Relaxed structures from a DFT study of Pt on Ir's site at the 1/2⟨110⟩ 60° dislocation in Ir (Fm-3m)

They can include metastable forms and reference structures, such as a clean host or a free molecule. Learned potentials proposed many of the starting structures, and made any amorphous part.

The defect in the dipole's cell (Ir629Pt), relaxed in PBEsol with the first 417 atoms held:
630
Lattice="41.2196 0 -0.6772 1.2199 26.5685 0.7014 0 0 8.1259" pbc="T T T"
Ir 34.02 0.874 -0.262
Ir 29.19 1.041 -0.292
Ir 24.336 1.26 -0.314
Ir 38.848 0.854 -0.192
Ir 35.643 3.057 -0.193
Ir 30.854 3.17 -0.224
Ir 26.027 3.374 -0.24
Ir 32.51 5.323 -0.163
Ir 27.737 5.492 -0.171
Ir 22.82 5.698 -0.175
Ir 40.429 3.069 -0.131
Ir 37.247 5.254 -0.142
Ir 24.94 7.872 -0.109
Ir 20.484 8.04 -0.073
Ir 26.536 10.019 -0.053
Ir 16.011 7.983 0.024
Ir 21.998 10.23 -0.01
Ir 23.564 12.403 0.025
Ir 17.475 10.246 0.074
Ir 19.005 12.484 0.07
Ir 15.953 14.682 0.139
Ir 20.551 14.695 0.09
Ir 22.118 16.889 0.12
Ir 12.946 10.178 0.213
Ir 14.444 12.432 0.158
Ir 11.351 14.57 0.23
Ir 23.715 19.074 0.159
Ir 25.382 21.24 0.206
Ir 11.497 7.925 0.259
Ir 9.859 12.287 0.304
Ir 27.056 23.379 0.269
Ir 28.732 25.497 0.338
Ir 23.893 25.694 0.313
Ir 8.376 9.992 0.387
Ir 5.27 12.09 0.448
Ir 6.76 14.384 0.36
Ir 2.274 7.549 0.544
Ir 6.922 7.704 0.468
Ir 3.773 9.811 0.503
Ir 2.463 0.949 0.604
Ir 3.997 3.19 0.607
Ir 0.762 5.301 0.563
Ir 5.506 5.436 0.586
Ir 7.292 1.122 0.678
Ir 8.803 3.365 0.669
Ir 10.305 5.602 0.677
Ir 12.145 1.304 0.775
Ir 17.028 1.386 0.948
Ir 13.699 3.519 0.879
Ir 21.9 1.357 1.022
Ir 18.641 3.585 1.041
Ir 36.431 0.846 1.119
Ir 31.609 0.943 1.074
Ir 26.766 1.15 1.052
Ir 33.252 3.097 1.143
Ir 28.447 3.265 1.122
Ir 23.597 3.489 1.104
Ir 15.245 5.711 1.092
Ir 38.034 3.048 1.187
Ir 34.88 5.274 1.2
Ir 39.614 5.263 1.228
Ir 30.131 5.398 1.186
Ir 25.317 5.599 1.183
Ir 20.22 5.746 1.175
Ir 27.206 7.746 1.238
Ir 18.258 8.008 1.315
Ir 22.705 7.995 1.259
Ir 24.265 10.141 1.319
Ir 2.131 25.277 1.271
Ir 19.733 10.259 1.379
Ir 21.284 12.469 1.398
Ir 22.851 14.649 1.43
Ir 5.482 23.209 1.39
Ir 6.988 25.452 1.382
Ir 13.752 7.978 1.495
Ir 15.216 10.219 1.49
Ir 16.726 12.467 1.462
Ir 13.652 14.636 1.533
Ir 18.251 14.704 1.465
Ir 24.428 16.827 1.468
Ir 15.171 16.891 1.512
Ir 19.802 16.921 1.481
Ir 12.038 19.034 1.535
Ir 16.707 19.131 1.51
Ir 21.382 19.122 1.511
Ir 8.789 21.141 1.481
Ir 13.537 21.285 1.504
Ir 18.272 21.353 1.531
Ir 10.291 23.387 1.456
Ir 15.081 23.522 1.514
Ir 11.82 25.629 1.454
Ir 12.154 12.372 1.579
Ir 9.054 14.484 1.645
Ir 10.546 16.768 1.584
Ir 7.398 18.868 1.626
Ir 23.007 21.306 1.554
Ir 24.653 23.467 1.613
Ir 19.867 23.557 1.579
Ir 16.652 25.742 1.564
Ir 21.483 25.749 1.647
Ir 9.222 7.81 1.74
Ir 10.664 10.097 1.656
Ir 7.565 12.187 1.735
Ir 5.95 16.577 1.71
Ir 26.309 25.604 1.682
Ir 6.079 9.893 1.807
Ir 0.049 0.886 1.904
Ir 1.602 3.119 1.934
Ir 3.131 5.362 1.928
Ir 4.603 7.618 1.871
Ir 4.875 1.031 1.997
Ir 6.399 3.274 1.99
Ir 7.892 5.521 1.958
Ir 9.719 1.218 2.072
Ir 11.224 3.461 2.081
Ir 14.583 1.353 2.225
Ir 19.468 1.397 2.347
Ir 16.165 3.555 2.34
Ir 12.782 5.647 2.277
Ir 34.02 0.874 2.447
Ir 29.19 1.041 2.416
Ir 24.336 1.26 2.395
Ir 21.138 3.581 2.435
Ir 38.848 0.854 2.517
Ir 35.643 3.057 2.515
Ir 30.854 3.17 2.485
Ir 26.027 3.374 2.469
Ir 32.51 5.323 2.546
Ir 27.737 5.492 2.538
Ir 17.706 5.741 2.507
Ir 22.82 5.698 2.534
Ir 40.429 3.069 2.577
Ir 37.247 5.254 2.567
Ir 24.94 7.872 2.6
Ir 20.484 8.04 2.636
Ir 16.011 7.983 2.732
Ir 26.536 10.019 2.656
Ir 21.998 10.23 2.698
Ir 23.564 12.403 2.733
Ir 4.559 25.355 2.693
Ir 17.475 10.246 2.783
Ir 19.005 12.484 2.778
Ir 15.953 14.682 2.848
Ir 20.551 14.695 2.799
Ir 17.486 16.921 2.847
Ir 22.118 16.889 2.828
Ir 6.395 21.055 2.807
Ir 11.166 21.22 2.848
Ir 7.888 23.301 2.78
Ir 12.688 23.464 2.837
Ir 9.407 25.544 2.772
Ir 12.946 10.178 2.922
Ir 14.444 12.432 2.867
Ir 11.351 14.57 2.938
Ir 12.857 16.839 2.896
Ir 9.711 18.96 2.923
Ir 14.371 19.093 2.871
Ir 19.045 19.142 2.863
Ir 23.715 19.074 2.867
Ir 25.382 21.24 2.915
Ir 15.905 21.333 2.87
Ir 20.639 21.343 2.898
Ir 17.475 23.554 2.904
Ir 14.233 25.7 2.857
Ir 11.497 7.925 2.968
Ir 9.859 12.287 3.013
Ir 8.244 16.68 2.993
Ir 27.056 23.379 2.977
Ir 22.258 23.529 2.953
Ir 28.732 25.497 3.046
Ir 23.893 25.694 3.022
Ir 19.07 25.762 2.969
Ir 8.376 9.992 3.096
Ir 6.76 14.384 3.069
Ir 6.922 7.704 3.177
Ir 3.773 9.811 3.212
Ir 5.27 12.09 3.156
Ir 2.463 0.949 3.312
Ir 3.997 3.19 3.316
Ir 0.762 5.301 3.272
Ir 5.506 5.436 3.295
Ir 2.274 7.549 3.253
Ir 7.292 1.122 3.386
Ir 8.803 3.365 3.377
Ir 10.305 5.602 3.386
Ir 12.145 1.304 3.484
Ir 13.699 3.519 3.587
Ir 17.028 1.386 3.657
Ir 21.9 1.357 3.731
Ir 18.641 3.585 3.749
Ir 36.431 0.846 3.828
Ir 31.609 0.943 3.783
Ir 26.766 1.15 3.761
Ir 28.447 3.265 3.831
Ir 23.597 3.489 3.813
Ir 15.245 5.711 3.801
Ir 38.034 3.048 3.895
Ir 33.252 3.097 3.852
Ir 34.88 5.274 3.908
Ir 39.614 5.263 3.937
Ir 30.131 5.398 3.894
Ir 25.317 5.599 3.892
Ir 20.22 5.746 3.883
Ir 27.206 7.746 3.947
Ir 18.258 8.008 4.023
Ir 22.705 7.995 3.968
Ir 24.265 10.141 4.028
Ir 2.131 25.277 3.98
Ir 19.733 10.259 4.088
Ir 21.284 12.469 4.106
Ir 22.851 14.649 4.139
Ir 5.482 23.209 4.098
Ir 6.988 25.452 4.091
Ir 13.752 7.978 4.203
Ir 15.216 10.219 4.199
Ir 16.726 12.467 4.17
Ir 13.652 14.636 4.241
Ir 18.251 14.704 4.174
Ir 24.428 16.827 4.177
Ir 15.171 16.891 4.221
Ir 19.802 16.921 4.19
Ir 12.038 19.034 4.244
Ir 16.707 19.132 4.218
Ir 21.382 19.122 4.219
Ir 8.789 21.141 4.19
Ir 13.537 21.285 4.213
Ir 18.272 21.353 4.239
Ir 10.291 23.387 4.164
Ir 15.081 23.522 4.222
Ir 11.82 25.629 4.163
Ir 12.154 12.372 4.288
Ir 10.546 16.768 4.292
Ir 7.398 18.868 4.335
Ir 23.007 21.306 4.263
Ir 24.653 23.467 4.322
Ir 19.867 23.557 4.287
Ir 16.652 25.742 4.273
Ir 9.222 7.81 4.449
Ir 10.664 10.097 4.365
Ir 7.565 12.187 4.444
Ir 9.054 14.484 4.353
Ir 5.95 16.577 4.419
Ir 26.309 25.604 4.39
Ir 21.483 25.749 4.355
Ir 6.079 9.893 4.516
Ir 0.049 0.886 4.613
Ir 1.602 3.119 4.642
Ir 3.131 5.362 4.637
Ir 4.603 7.618 4.579
Ir 4.875 1.031 4.705
Ir 6.399 3.274 4.699
Ir 7.892 5.521 4.667
Ir 9.719 1.218 4.78
Ir 11.224 3.461 4.79
Ir 14.583 1.353 4.933
Ir 16.165 3.555 5.048
Ir 12.782 5.647 4.985
Ir 29.19 1.041 5.125
Ir 24.336 1.26 5.103
Ir 19.468 1.397 5.056
Ir 21.138 3.581 5.144
Ir 34.02 0.874 5.156
Ir 38.848 0.854 5.226
Ir 35.643 3.057 5.224
Ir 30.854 3.17 5.194
Ir 26.027 3.374 5.178
Ir 27.737 5.492 5.246
Ir 17.706 5.741 5.216
Ir 22.82 5.698 5.243
Ir 40.429 3.069 5.286
Ir 32.51 5.323 5.254
Ir 37.247 5.254 5.275
Ir 24.94 7.872 5.308
Ir 20.484 8.04 5.344
Ir 16.011 7.983 5.441
Ir 26.536 10.019 5.365
Ir 21.998 10.23 5.407
Ir 23.564 12.403 5.442
Ir 4.559 25.355 5.402
Ir 17.475 10.246 5.492
Ir 19.005 12.484 5.487
Ir 20.551 14.695 5.508
Ir 22.118 16.889 5.537
Ir 6.395 21.055 5.516
Ir 7.888 23.301 5.489
Ir 12.688 23.464 5.546
Ir 9.407 25.544 5.481
Ir 12.946 10.178 5.63
Ir 14.444 12.432 5.576
Ir 11.351 14.57 5.647
Ir 15.953 14.682 5.556
Ir 12.857 16.839 5.605
Ir 17.486 16.921 5.556
Ir 9.711 18.96 5.631
Ir 14.371 19.093 5.58
Ir 19.045 19.142 5.572
Ir 23.715 19.074 5.576
Ir 11.166 21.22 5.557
Ir 25.382 21.24 5.623
Ir 15.905 21.333 5.579
Ir 20.639 21.343 5.607
Ir 17.475 23.554 5.613
Ir 14.233 25.7 5.565
Ir 11.497 7.925 5.676
Ir 9.859 12.287 5.722
Ir 8.244 16.68 5.702
Ir 27.056 23.379 5.686
Ir 22.258 23.529 5.662
Ir 23.893 25.694 5.73
Ir 19.07 25.762 5.678
Ir 8.376 9.992 5.804
Ir 6.76 14.384 5.778
Ir 28.732 25.497 5.755
Ir 6.922 7.704 5.885
Ir 3.773 9.811 5.921
Ir 5.27 12.09 5.865
Ir 2.463 0.949 6.021
Ir 3.997 3.19 6.024
Ir 0.762 5.301 5.981
Ir 5.506 5.436 6.003
Ir 2.274 7.549 5.961
Ir 7.292 1.122 6.095
Ir 8.803 3.365 6.086
Ir 10.305 5.602 6.094
Ir 12.145 1.304 6.192
Ir 13.699 3.519 6.296
Ir 17.028 1.386 6.366
Ir 21.9 1.357 6.439
Ir 36.431 0.846 6.537
Ir 31.609 0.943 6.492
Ir 26.766 1.15 6.47
Ir 28.447 3.265 6.539
Ir 23.597 3.489 6.521
Ir 18.641 3.585 6.458
Ir 15.245 5.711 6.509
Ir 38.034 3.048 6.604
Ir 33.252 3.097 6.561
Ir 34.88 5.274 6.617
Ir 39.614 5.263 6.645
Ir 30.131 5.398 6.603
Ir 25.317 5.599 6.6
Ir 20.22 5.746 6.592
Ir 27.206 7.746 6.655
Ir 18.258 8.008 6.732
Ir 22.705 7.995 6.677
Ir 24.265 10.141 6.737
Ir 2.131 25.277 6.689
Ir 19.733 10.259 6.796
Ir 21.284 12.469 6.815
Ir 22.851 14.649 6.848
Ir 5.482 23.209 6.807
Ir 6.988 25.452 6.799
Ir 13.752 7.978 6.912
Ir 15.216 10.219 6.908
Ir 16.726 12.467 6.879
Ir 18.251 14.704 6.882
Ir 24.428 16.827 6.886
Ir 15.171 16.891 6.929
Ir 19.802 16.921 6.899
Ir 16.707 19.132 6.927
Ir 21.382 19.122 6.928
Ir 8.789 21.141 6.899
Ir 13.537 21.285 6.922
Ir 18.272 21.353 6.948
Ir 10.291 23.387 6.873
Ir 15.081 23.522 6.931
Ir 11.82 25.629 6.871
Ir 12.154 12.372 6.997
Ir 13.652 14.636 6.95
Ir 10.546 16.768 7.001
Ir 7.398 18.868 7.043
Ir 12.038 19.034 6.952
Ir 23.007 21.306 6.971
Ir 24.653 23.467 7.03
Ir 19.867 23.557 6.996
Ir 16.652 25.742 6.982
Ir 10.664 10.097 7.074
Ir 9.054 14.484 7.062
Ir 5.95 16.577 7.128
Ir 26.309 25.604 7.099
Ir 21.483 25.749 7.064
Ir 9.222 7.81 7.158
Ir 6.079 9.893 7.224
Ir 7.565 12.187 7.153
Ir 0.049 0.886 7.322
Ir 3.131 5.362 7.346
Ir 4.603 7.618 7.288
Ir 4.875 1.031 7.414
Ir 1.602 3.119 7.351
Ir 6.399 3.274 7.407
Ir 7.892 5.521 7.376
Ir 9.719 1.218 7.489
Ir 11.224 3.461 7.498
Ir 14.583 1.353 7.642
Ir 12.782 5.647 7.694
Ir 19.468 1.397 7.765
Ir 16.165 3.555 7.757
Ir 21.138 3.581 7.852
Ir 17.706 5.741 7.925
Ir 4.559 25.355 8.11
Ir 6.395 21.055 8.225
Ir 7.888 23.301 8.198
Ir 9.407 25.544 8.19
Ir 12.857 16.839 8.313
Ir 17.486 16.921 8.265
Ir 9.711 18.96 8.34
Ir 14.371 19.093 8.289
Ir 19.045 19.142 8.28
Ir 11.166 21.22 8.266
Ir 15.905 21.333 8.287
Ir 20.639 21.343 8.316
Ir 12.688 23.464 8.254
Ir 17.475 23.554 8.321
Ir 14.233 25.7 8.274
Ir 8.244 16.68 8.411
Ir 22.258 23.529 8.371
Ir 19.07 25.762 8.387
Ir 34.147 7.499 -0.119
Ir 38.822 7.468 -0.115
Ir 29.501 7.639 -0.12
Ir 35.734 9.691 -0.086
Ir 40.367 9.701 -0.111
Ir 31.114 9.811 -0.073
Ir 37.292 11.898 -0.065
Ir 38.82 14.134 -0.055
Ir 40.339 16.378 -0.075
Ir 41.804 18.627 -0.056
Ir 32.693 11.985 -0.033
Ir 28.118 12.182 -0.007
Ir 34.26 14.137 -0.001
Ir 29.709 14.351 0.036
Pt 35.818 16.348 0.028
Ir 25.146 14.57 0.064
Ir 31.288 16.509 0.082
Ir 26.727 16.741 0.108
Ir 32.865 18.646 0.14
Ir 37.301 18.613 0.098
Ir 28.34 18.903 0.158
Ir 35.227 20.881 0.218
Ir 30.177 21.049 0.211
Ir 40.24 20.883 0.271
Ir 36.835 23.021 0.34
Ir 31.897 23.16 0.286
Ir 3.664 16.476 0.445
Ir 38.464 25.215 0.427
Ir 33.593 25.283 0.364
Ir 2.172 14.21 0.515
Ir 41.78 23.074 0.465
Ir 0.671 11.951 0.552
Ir 36.484 7.468 1.238
Ir 41.159 7.496 1.234
Ir 31.818 7.558 1.234
Ir 33.419 9.735 1.275
Ir 38.052 9.68 1.259
Ir 28.818 9.904 1.289
Ir 34.991 11.918 1.309
Ir 39.591 11.912 1.263
Ir 30.401 12.073 1.334
Ir 36.547 14.106 1.338
Ir 41.104 14.158 1.252
Ir 38.091 16.357 1.342
Ir 3.972 20.985 1.344
Ir 25.841 12.299 1.363
Ir 31.986 14.239 1.374
Ir 27.431 14.466 1.405
Ir 33.546 16.409 1.427
Ir 39.548 18.62 1.397
Ir 29.013 16.632 1.452
Ir 35.084 18.598 1.494
Ir 30.619 18.786 1.507
Ir 26.036 19.001 1.514
Ir 32.639 20.94 1.567
Ir 37.772 20.864 1.591
Ir 27.769 21.152 1.565
Ir 29.471 23.274 1.631
Ir 39.319 23.042 1.741
Ir 34.339 23.056 1.658
Ir 36.027 25.219 1.745
Ir 31.159 25.387 1.703
Ir 4.466 14.287 1.794
Ir 40.909 25.242 1.845
Ir 1.461 9.747 1.895
Ir 2.972 12.011 1.86
Ir 1.386 16.41 1.886
Ir 2.839 18.653 1.851
Ir 1.477 20.936 2.421
Ir 34.148 7.5 2.59
Ir 38.822 7.466 2.593
Ir 29.502 7.641 2.589
Ir 35.734 9.691 2.623
Ir 40.367 9.701 2.597
Ir 31.113 9.809 2.636
Ir 37.292 11.901 2.641
Ir 40.339 16.377 2.629
Ir 32.692 11.982 2.676
Ir 28.118 12.182 2.701
Ir 38.825 14.132 2.652
Ir 34.266 14.158 2.707
Ir 29.709 14.35 2.744
Ir 41.805 18.627 2.652
Ir 3.046 23.114 2.666
Ir 25.146 14.57 2.772
Ir 35.819 16.358 2.757
Ir 31.289 16.509 2.788
Ir 26.726 16.741 2.816
Ir 37.312 18.578 2.797
Ir 32.858 18.651 2.853
Ir 28.34 18.902 2.866
Ir 35.215 20.881 2.927
Ir 30.177 21.048 2.92
Ir 40.239 20.883 2.98
Ir 36.831 23.017 3.048
Ir 31.897 23.16 2.994
Ir 5.105 18.754 3.079
Ir 38.462 25.214 3.136
Ir 33.594 25.284 3.072
Ir 2.172 14.211 3.224
Ir 3.665 16.476 3.153
Ir 41.78 23.074 3.173
Ir 0.671 11.952 3.261
Ir 36.485 7.469 3.947
Ir 41.159 7.496 3.943
Ir 31.818 7.558 3.943
Ir 33.42 9.737 3.984
Ir 38.05 9.685 3.968
Ir 28.818 9.905 3.998
Ir 34.991 11.922 4.015
Ir 39.591 11.913 3.972
Ir 30.4 12.073 4.042
Ir 36.547 14.121 4.038
Ir 41.106 14.159 3.961
Ir 38.088 16.353 4.043
Ir 25.841 12.299 4.071
Ir 31.986 14.237 4.083
Ir 27.431 14.467 4.114
Ir 33.552 16.406 4.125
Ir 39.548 18.622 4.107
Ir 3.973 20.985 4.053
Ir 29.016 16.632 4.16
Ir 35.087 18.584 4.189
Ir 30.616 18.785 4.217
Ir 26.037 19 4.222
Ir 32.638 20.942 4.276
Ir 37.769 20.858 4.295
Ir 27.77 21.152 4.273
Ir 29.471 23.274 4.34
Ir 39.317 23.041 4.449
Ir 34.34 23.056 4.366
Ir 31.159 25.387 4.412
Ir 4.465 14.287 4.503
Ir 36.027 25.22 4.453
Ir 1.461 9.747 4.604
Ir 2.972 12.011 4.568
Ir 1.382 16.41 4.595
Ir 2.838 18.652 4.56
Ir 40.907 25.241 4.553
Ir 1.478 20.936 5.13
Ir 34.148 7.5 5.299
Ir 38.822 7.466 5.302
Ir 29.501 7.64 5.298
Ir 35.734 9.691 5.331
Ir 40.367 9.701 5.306
Ir 31.113 9.809 5.344
Ir 40.34 16.377 5.345
Ir 37.292 11.9 5.353
Ir 32.692 11.982 5.383
Ir 28.118 12.183 5.411
Ir 38.827 14.129 5.36
Ir 34.266 14.157 5.421
Ir 35.825 16.349 5.423
Ir 41.805 18.626 5.361
Ir 3.046 23.114 5.375
Ir 29.709 14.351 5.453
Ir 25.146 14.57 5.481
Ir 31.289 16.51 5.503
Ir 26.726 16.741 5.526
Ir 37.31 18.578 5.514
Ir 32.861 18.651 5.56
Ir 28.34 18.903 5.576
Ir 35.213 20.88 5.64
Ir 30.177 21.049 5.629
Ir 40.24 20.882 5.689
Ir 31.897 23.16 5.703
Ir 5.105 18.755 5.788
Ir 36.83 23.015 5.756
Ir 38.462 25.214 5.844
Ir 33.594 25.283 5.782
Ir 2.172 14.211 5.932
Ir 3.665 16.476 5.862
Ir 41.78 23.074 5.882
Ir 0.671 11.952 5.969
Ir 36.484 7.468 6.655
Ir 41.159 7.496 6.652
Ir 31.817 7.557 6.652
Ir 33.419 9.735 6.692
Ir 38.051 9.68 6.676
Ir 28.818 9.904 6.707
Ir 34.991 11.918 6.723
Ir 39.591 11.912 6.681
Ir 36.551 14.1 6.734
Ir 41.104 14.158 6.671
Ir 38.093 16.35 6.741
Ir 30.4 12.073 6.751
Ir 25.841 12.299 6.78
Ir 31.986 14.239 6.791
Ir 27.431 14.466 6.822
Ir 33.547 16.404 6.823
Ir 39.546 18.618 6.817
Ir 3.973 20.985 6.762
Ir 29.013 16.632 6.869
Ir 35.09 18.592 6.89
Ir 30.618 18.786 6.926
Ir 26.036 19.001 6.931
Ir 32.637 20.94 6.985
Ir 37.776 20.866 7
Ir 27.769 21.152 6.982
Ir 29.47 23.274 7.048
Ir 34.338 23.055 7.076
Ir 31.158 25.387 7.121
Ir 4.466 14.287 7.211
Ir 39.32 23.043 7.158
Ir 36.026 25.219 7.162
Ir 1.461 9.747 7.312
Ir 2.972 12.011 7.277
Ir 1.386 16.41 7.303
Ir 2.839 18.653 7.268
Ir 40.909 25.242 7.262
Ir 1.478 20.936 7.838
Ir 3.046 23.115 8.083
Ir 5.106 18.755 8.497
